monoclinic AlNO<sub>4</sub> [No. 5] by r2SCAN+rVV10 => atomic volume 11 Å^3/atom
cubic Zn<sub>2</sub>CrO<sub>4</sub> [No. 227] by r2SCAN+U => ρ 5.64 g cm⁻³, E<sub>compound</sub> − E<sub>competing</sub> phases 134 meV atom⁻¹